Simulation summary

When the Ga_In-N_O associate in c-In2O3 (charge +2, spin 1/2, on the In site with 6 O at a mean 2.19 Å, about C1 symmetry, nucleus: In with 6 O at 2.13 to 2.34 Å, 3.32 Å from the atom with the most spin) is calculated with DD-PBE0 on HSE06 geometries (remark: the isotropic part lacks core polarization), the ¹¹⁵In isotropic hyperfine constant is 78.4 MHz and the b(¹¹⁵In) (A∥ = a + 2b) is 7.81 MHz.